compound & symmetry & case & functional & remark & result \\
\hline
delafossite LaCuO₂ & R3̄m & +1.5% biaxial strain in the (11-20) plane & r2SCAN & - & calculated min. direct gap 2.782 eV \\
trigonal ZrPt₂Se₃Te₃ & P31m & - & HSE06+D3(BJ) & - & calculated min. direct gap 0.984 eV \\
rhombohedral KAgC₂N₂ & R3̄m & -3% uniaxial strain along [1-100], other dimensions held & AM05 & - & calculated min. direct gap 3.554 eV \\
tetragonal BaYSe₂F & P4/mmm & - & CAM-B3LYP & - & calculated min. direct gap 5.474 eV \\
hexagonal NbFeSb & P6₃mc & - & AM05+SOC & doubtful: the gap is so narrow that the bands may be crossed or inverted & calculated min. direct gap 0.311 eV \\
tetragonal Na₂TlSbO₄ & I4̄2m & - & PBEsol & - & calculated min. direct gap 2.428 eV \\
CsRhS2 & R3m & - & BEEF-vdW & - & calculated min. direct gap 1.290 eV \\
cubic K₂SrPbI₆ & Fm3̄m & on the lattice of K2CaPbI6 & HSE06 & - & calculated min. direct gap 3.915 eV; harmonic average of the effective mass of holes over crystal directions 0.756 mₑ \\